Within r2SCAN+SOC, AuSn₃Ta₁₂ in Fm3̄, no. 202 (remark: doubtful: it includes the strain energy of another functional's geometry) is found to have an energy of mixing ΔE_mix (reference states: Ta₃Sn and Ta₃Au, both in space group Pm3̄n) of 17.98 meV per atom.